Calculated properties

According to r²SCAN, NbV3O10 in Pm has a theoretical largest eigenvalue gap in the neighborhood of the Fermi level of 1.783 eV and a theoretical HOMO-LUMO gap of 1.783 eV.

At the HSE06 level, the (010) surface of In5As2Sb3 in Cm (9.0 Å film) shows an EA of 3.71 eV.